First-principles data

Task: estimate the DFT (r2SCAN) result for TlP2IO8 (C2/m).
Answer: field gradient Vzz (Tl) -6.60 ×10²¹ V/m², field gradient's asymmetry (Tl) 0.25, field gradient Vzz (P) -5.38 ×10²¹ V/m², field gradient's asymmetry (P) 0.11, field gradient Vzz (I) -14.6 ×10²¹ V/m² and field gradient's asymmetry (I) 0.13

Task: estimate the DFT (r2SCAN) result for CeNiGe2 (Cmcm).
Answer: field gradient Vzz (Ni) -1.24 ×10²¹ V/m², field gradient's asymmetry (Ni) 0.92, quadrupole coupling size (Ni) 4.85 MHz and highest NQR line (Ni) 2.75 MHz

Task: estimate the DFT (r2SCAN) result for Cs4Y2O4(O2) (C2/m).
Answer: field gradient Vzz (Y) -6.86 ×10²¹ V/m² and field gradient's asymmetry (Y) 0.53

Task: estimate the DFT (r2SCAN) result for Y8Cu2S (C2/m).
Answer: field gradient Vzz (Cu) 4.23 ×10²¹ V/m², field gradient's asymmetry (Cu) 0.81, quadrupole coupling size (Cu) 22.5 MHz, highest NQR line (Cu) 12.4 MHz, field gradient Vzz (S) 0.98 ×10²¹ V/m² and field gradient's asymmetry (S) 0.09

Q: What does DFT (r2SCAN) give for NiPd6In5 (Immm)?
A: The field gradient Vzz (Ni) is -3.81 ×10²¹ V/m², the field gradient's asymmetry (Ni) is 0.58, the quadrupole coupling size (Ni) is 14.9 MHz and the highest NQR line (Ni) is 7.88 MHz.

Task: estimate the DFT (r2SCAN) result for KNa2NiO2 (I4/mmm).
Answer: field gradient Vzz (O) -4.28 ×10²¹ V/m², field gradient's asymmetry (O) 0.01, quadrupole coupling size (O) 2.65 MHz and highest NQR line (O) 0.795 MHz

Q: What does DFT (r2SCAN) give for YPt8Ag3 (R3m)?
A: The field gradient Vzz (Y) is -0.09 ×10²¹ V/m² and the field gradient's asymmetry (Y) is 0.00.

Task: estimate the DFT (r2SCAN) result for CaLaCu2Ga2 (P-3m1).
Answer: field gradient Vzz (Ca) -1.11 ×10²¹ V/m², field gradient's asymmetry (Ca) 0.00, quadrupole coupling size (Ca) 1.10 MHz, highest NQR line (Ca) 0.236 MHz, field gradient Vzz (La) -4.49 ×10²¹ V/m² and field gradient's asymmetry (La) 0.00

Q: What does DFT (r2SCAN) give for palmierite (K2Pb(SO4)2)?
A: The field gradient Vzz (S) is -0.72 ×10²¹ V/m², the field gradient's asymmetry (S) is 0.00, the quadrupole coupling size (S) is 1.21 MHz and the highest NQR line (S) is 0.603 MHz.

Task: estimate the DFT (r2SCAN) result for Zr5Fe2Au (I4/mcm).
Answer: field gradient Vzz (Fe) -3.89 ×10²¹ V/m² and field gradient's asymmetry (Fe) 0.24

Q: What does DFT (r2SCAN) give for NbO2 (Pbca)?
A: The field gradient Vzz (Nb) is -6.63 ×10²¹ V/m², the field gradient's asymmetry (Nb) is 0.34, the quadrupole coupling size (Nb) is 51.3 MHz and the highest NQR line (Nb) is 8.47 MHz.

Task: estimate the DFT (r2SCAN) result for MgZr2TiC (P4/mmm).
Answer: field gradient Vzz (Mg) -0.28 ×10²¹ V/m², field gradient's asymmetry (Mg) 0.00, quadrupole coupling size (Mg) 1.34 MHz, highest NQR line (Mg) 0.402 MHz, field gradient Vzz (Zr) -20.5 ×10²¹ V/m² and field gradient's asymmetry (Zr) 0.03